Calculations on interstitial magnesium diffusion in alpha-CaF2 (path: the lowest for long-range travel, charge +2) with r2SCAN meta-GGA (remark: a rival form or path lies close; not checked against measurements) yield a diffusion barrier at -1.5% volume change under isotropic (hydrostatic) strain of 2.258 eV, a diffusion barrier at +1.5% volume change under isotropic (hydrostatic) strain of 2.042 eV, a lowest migration barrier over all orientations under -2% biaxial strain in the (001) plane of 2.269 eV, a lowest migration barrier over all orientations under +2% biaxial strain in the (001) plane of 1.865 eV, a migration energy at -1% strain under uniaxial stress along [110], most favorable orientation of 2.122 eV and a migration energy at +1% strain under uniaxial stress along [110], most favorable orientation of 2.085 eV.
Calculations on a C atom (bonded to 2 H, C and S) of intact adsorbed EtSH on Pt(111) (clean surface) (coverage 0.94 per nm²) with r2SCAN ΔSCF on r2SCAN+rVV10 geometries (remark: not checked against measurements) yield a core-level C 1s binding-energy shift (relative to C bonded to 2 H, C and S in gaseous EtSH, after adding the adsorbate-free surface's work function) of -0.86 eV, an initial-state part of the C 1s shift (relative to C bonded to 2 H, C and S in gaseous EtSH, after adding the adsorbate-free surface's work function) of 1.64 eV and a final-state (screening) part of the C 1s shift (relative to C bonded to 2 H, C and S in gaseous EtSH, after adding the adsorbate-free surface's work function) of -2.50 eV.
Calculations on an O vacancy with added H and F near the interface of amorphous Al2O3 on amorphous SiO2 (0.6 Å into the amorphous Al2O3 from interface 1) with r2SCAN meta-GGA (remark: one site in one model; not checked against measurements) yield a reaction energy of passivation referenced to H2 and F2 molecules (exothermic < 0), Fermi level at amorphous Al2O3 mid-gap of -4.85 eV and a ΔEr of passivation by HF incorporation (ΔEr < 0 exothermic), EF = midgap of a-Al2O3 of -2.03 eV.
Calculations on the reaction HCOOH* → COOH* + H* on Mo(321) precovered with 1.2 C6H6 per nm² (1.67 nm² cell) with harmonic transition-state theory on RPBE//rev-vdW-DF2 yield a log10 of the rate constant of the forward reaction in s⁻¹ at 200 °C of 9.3, a log10 of the rate constant of the forward reaction in s⁻¹ at 300 °C of 9.9, a log10 of the rate constant of the forward reaction in s⁻¹ at 400 °C of 10.4 and a common logarithm of the rate constant of the back reaction in s⁻¹ per site, at 300 °C and unit coverages of 4.8.
Calculations on Ti on Hf's site next to interstitial O in monoclinic HfO2 (P21/c) (charge +1, spin 1/2, about C1 symmetry, nucleus: Hf with 8 O at 2.08 to 2.35 Å, 2.17 Å from the atom with the most spin) with PBEsol on HSE06 geometries (remark: the isotropic part lacks core polarization) yield an isotropic component of the ¹⁷⁷Hf hyperfine tensor of -12.6 MHz and a dipolar ¹⁷⁷Hf hyperfine coupling constant T (A∥ = a_iso + 2T) of -0.29 MHz.
With rev-vdW-DF2 with HSE06 band edges, we obtain for yttrium at the silicon position (YSi) in orthorhombic Si2CN4 (Aea2) (with the pure elements as reservoirs) (remark: not converged with the cell's size; not checked against measurements) a formation energy ΔEf with the Fermi level at the center of the bandgap of -0.10 eV and a ground-state defect charge for EF − EV = Eg/2 of -1 e.
With GGA-PBEsol, we obtain for the band of the O-H stretch of hydrogen-bonded OH bonded to Si (the lower in wavenumber of 2 such; one mode per cell) at the reacting site before the step In-O-H* + HfCl4 → In-O-HfCl3* + HCl (earlier: InMe3 binds at O-H and loses Me as CH4, then H2O replaces the grafted group's Me with OH, releasing CH4 (twice)) on α-cristobalite SiO2(101) with 4.9 single silanols per nm² (1.6 nm² cell) (remark: such values missed their lab check in r2SCAN+rVV10) a vibrational frequency in the harmonic approximation of 3089 1/cm.
Calculations on the reaction of H3PO4 with Hf(OH)3(NHHf(OH)3) in water to give P(O)(OH)2(OHf(OH)3) and Hf(OH)3(NH2) (undissociated molecules at 1 mol/L in pure water, no explicit solvent) with ωB97M-V/SMD//B3LYP-D4 (remark: checked against only a few measurements) yield a G(products) − G(reactants) at 25 °C of -89.9 kJ/mol and an electronic energy change of the reaction of -87.0 kJ/mol.
With B2GP-PLYP-D3(BJ)//ωB97X-D3(BJ), we obtain for the gas-phase dissociative ionization e⁻ + Co(vtms)(CO)2(NO) → Co(CO)2(NO)⁺ + SiMe3(vinyl) + 2 e⁻ (vtms: vinyltrimethylsilane) (remark: not checked against measurements) a 0 K thermochemical threshold energy of 8.67 eV.
With transition-state theory on r2SCAN+rVV10, we obtain for the reaction AsH* → As* + H* (decomposition of an adsorbed fragment; the group's H moves to a surface Ge atom that is bonded to its site) bridging neighbouring atoms of two dimers in one row (Ge and Ge) on Ge-capped Si(001)-(2×1) surface, otherwise clean (2.36 nm² cell) (remark: this method missed its lab check on barriers) a decimal log of the per-second rate constant for surmounting the reaction barrier at 400 °C of 6.0, a decimal log of the per-second rate constant for surmounting the reaction barrier at 600 °C of 7.5, a decimal log of the per-second rate constant for surmounting the reaction barrier at 800 °C of 8.5 and a decimal log of the per-second rate constant for surmounting the reaction barrier at 1000 °C of 9.2.
Calculations on single Hf atom on free-standing monolayer 1H-WSe2 with one Se of the top layer substituted by O (at the transition state for passing through) with r2SCAN+rVV10 (remark: the spin state depends on the k-mesh; the top is a crossing of two electronic states; the highest hop lies on one face, not in the crossing) yield a local magnetic moment on the Hf atom from Hirshfeld partitioning of 1.45 μB and a M_tot of 2 μB.
Calculations on SiH3Cl adsorbed on Si-terminated TaSi2(10-12) precovered with 9.2 Cl per nm² (1.53 nm² cell) with RPBE//rev-vdW-DF2 (remark: the same calculation in rev-vdW-DF2 missed its lab check on clean surfaces; the surface itself rearranges; the layer rearranges into a lower form than its reference; it may split as it lands; may include a further rebuilding of the surface; the layer is metastable; it binds differently on the clean surface) yield a change in E_ads with respect to the pristine surface (positive = less strongly bound) of 0.32 eV.
Calculations on an N atom (bonded to H, C and Si; one of 2 alike) of intact adsorbed SiH2(NHtBu)2 on Ru(0001) (clean surface) (coverage 0.63 per nm²) with RPBE ΔSCF on r2SCAN+rVV10 geometries (remark: its lab check passed, but had no case like this; at best metastable, as a reacted form is lower) yield a BE(N 1s) relative to the Fermi edge with single-line experimental calibration of 397.88 eV.
Calculations on chromium at the silicon position (CrSi) in orthorhombic IrSi (Pnma) with optB86b-vdW on r2SCAN geometries (remark: not checked against measurements) yield a dissolution energy of Cr with elemental bulk Cr and Si as reference states of 2.45 eV.
With r2SCAN meta-GGA, we obtain for substitutional Au on the B site at the As-core 90° Shockley partial in cubic BAs (F-43m) (Burgers vector 1/6⟨112⟩, line along ⟨110⟩, glide plane (111), core structure: glide set, with the double-period reconstruction, one defect per 13.5 Å of line) (remark: this method missed its lab check in Si; the core shifts or is rebuilt, so it depends on the defects' spacing; includes the potential of a charged line, which depends on the cell) an Eb to the dislocation (q = -2, Eb > 0 attractive) of 4.03 eV.
Calculations on a surface Ta atom (bonded to 5 N, and to N of the adsorbate; 0.5 Å below the adsorbate-free surface's top heavy atom; one of 2 alike) beside intact adsorbed Ta(NMe2)5 on distorted form of the adsorbate-free c-TaN(100) surface (coverage 0.65 per nm²) with RPBE ΔSCF on r2SCAN+rVV10 geometries (remark: its lab check passed, but had no case like this; the thin slab distorts; the surface is metastable, as it has a lower form; partly dissociated, with a bond stretched by over 18%; the slab is probably too thin, so it may be 0.4 eV off) yield a Ta 4f7/2 binding energy shift relative to the substrate peak of -0.20 eV.
Calculations on S on Si sites at the (211) twin boundary in C11b MoSi2 (one solute atom per 0.85 nm²) with RPBE (remark: not checked against measurements) yield a minimum segregation energy over all sites, relative to a substitutional site in bulk MoSi2 (negative if bound) of -1.00 eV.
With r2SCAN+rVV10, we obtain for wurtzite GaN with Ca on 16.7% of the cation sites and Ti on 16.7% of the cation sites ((0001) film at +2% biaxial strain, one quasi-random Ga32Ca8Ti8N48 cell, uniform polarization reversal through the layered hexagonal structure) (remark: not checked against measurements) a ferroelectric switching barrier of 284.6 meV per formula unit, a reaction energy of polarization switching, E_final − E_initial, without dopant rearrangement of 2.1 meV per formula unit and a Ps along c (ΔP/2) of 111.9 μC/cm².
With HSE06-D3(BJ)//r2SCAN+rVV10, we obtain for the ligand transfer F* + SiCl4 → Cl* + SiFCl3, which hands Cl to a top Al atom (originally bonded to 5 F; already with 1 Cl in place of as many F) on α-AlF3(01-12), five-coordinated site (1.92 nm² cell) (remark: not checked against measurements; other bonds change too; the ligand ends on another atom) an energy of the separated products relative to the separated reactants of -0.19 eV and a product desorption energy of -0.07 eV.
Calculations on GaN(10-10) with one NH2 on each top Ga and one H on each top N, after 6.1 NH2 per nm² are replaced by F (0.99 nm² cell) with r2SCAN+rVV10 (remark: from a provisional projection) yield an initial mean ICOHP of intact Ga–N backbonds, surface Ga later bonded to 1 added F of -5.46 eV and a post-modification mean ICOHP of surviving back bonds to N at surface Ga bonded to 1 added F of -5.58 eV.
With r2SCAN+rVV10, we obtain for Si(111), each top Si atom capped by one H, after adsorption of 1.7 HCl nm⁻² (1.15 nm² cell) (remark: a rebuilt layer, which a real surface needn't reach; this method missed its lab check on level shifts) a valence band maximum of the slab's upper half relative to vacuum of -5.23 eV and a vacuum-referenced CBM projected on the upper half of the slab of -3.86 eV.
Calculations on an O atom (bonded to 1 In and 3 Ga at 1.84 to 2.23 Å) in non-crystalline In-Ga oxide of metal composition In:Ga = 1:1 (defect-free, quenched sample 8) with LAK on r2SCAN geometries (remark: such values missed their lab check; a learned potential made the glass) yield a ¹⁷O C_Q of 1.48 MHz.
With LAK on r2SCAN geometries, we obtain for a Zn atom (bonded to 3 O; to 4 O without the defect; 3.62 Å from the defect) at interstitial H (charge -1; as H on metal; nearest metals Zn at 1.8 Å, In at 1.9 Å, Ga at 2.9 Å, Zn at 2.9 Å and In at 3.1 Å) in amorphous In-Ga-Zn oxide (In:Ga:Zn = 1:4:1) (remark: such values missed their lab check; a learned potential made the glass; usually not the lowest form at this charge) a ⁶⁷Zn C_Q of -46.8 MHz.
Calculations on an O atom (bonded to 3 Ga; 3.48 Å from the defect) at an O vacancy holding one H (charge +1; as H on metal; the missing O was bonded to 3 Ga; nearest metals Ga at 1.9 Å, Ga at 2.2 Å, Ga at 2.2 Å, Ga at 3.2 Å and Ga at 3.4 Å) in glassy Ga2O3 with HSE06 on r2SCAN geometries (remark: such values missed their lab check; a learned potential made the glass) yield a ¹⁷O C_Q of 6.29 MHz.